CaScB₄ (P6/mmm) by optB88-vdW => average volume per atom 11.0 Å³ per atom